Calculated properties

| Crystal | Space group | System | Method | Result |
|---|---|---|---|---|
| rutile GeO2 | - | strained +4.5% in shear between [001] and [110] | rigid-ion Morse (force field) | energy relative to the unstrained cell 10.08 meV/atom; shear stress 7.652 GPa |
| SnGeO2 | P4mm | (001) biaxial strain, ε = -1.5% | DFT (LDA) | energy relative to the unstrained cell 4.835 meV/atom; mean in-plane stress, positive in tension -3.621 GPa |